formula	symmetry	theory	average distance from O to the nearest atom [angstrom]	average distance from S to the nearest atom [angstrom]
Lu4SO7	Cm	hybrid DFT (HSE06)	1.777	2.478